Calculated properties

Formula, System, Functional, Remark, Result
OH-terminated α-cristobalite SiO2(101) (4.9 single silanols/nm²), "etch step (*O)2SiF2 + HF(g) → (*O)SiF3 + *OH (HF breaking the Si-O back bond; once the site has reacted with 1 HF), surface unit cell of 1.63 nm²", r2SCAN+rVV10, this method missed its lab check on barriers; a higher saddle may lie on the way, intrinsic activation energy (relative to the adsorbed reactant) 1.37 eV; TS energy relative to separated reactants 0.70 eV; reverse reaction barrier 1.03 eV
otherwise H-terminated Si(001)-(2×1) with rebonded SB steps, "reaction PH2* + H* → PH* + H2(g) (elimination from an adsorbed fragment; the group's H leaves with the other site's H) at two neighbouring rebonded atoms at a step's foot (Si-PH2 and Si-H), surface cell area 4.73 nm²", RPBE//r2SCAN+rVV10, not checked against measurements; the saddle may be that of another motion, barrier height 2.28 eV